## rhombohedral BaSrPbV$_{2}$O$_{8}$ (R3m, #160)
hybrid DFT (HSE06) results
remark: doubtful: the cell and its end members may not have kept one structure
ΔE$_{mix}$ vs. R$\bar{3}$m Ba$_{2}$SrV$_{2}$O$_{8}$ and R$\bar{3}$m SrPb$_{2}$V$_{2}$O$_{8}$: -2.374 meV per atom